Calculated properties

HF-adsorbed rutile SnO$_2$(110) (surface density 3.1 HF nm⁻², no preadsorbed species), periodic surface cell, 1.29 nm² in area by r²SCAN+rVV10 (remark: from a provisional projection; sensitive to the slab's thickness) -> mean ICOHP in the starting surface of the oxygen–tin back bonds that remain intact, surface O subsequently bonded to 1 added H -6.07 eV, final-state average ICOHP of the unbroken back bonds to Sn of surface O atoms having 1 added H neighbors -4.21 eV